First-principles data

According to r2SCAN+D4, a sheet of InGaSSe (space group R3m) (3 layers) (remark: doubtful) has an ionization energy of 5.11 eV.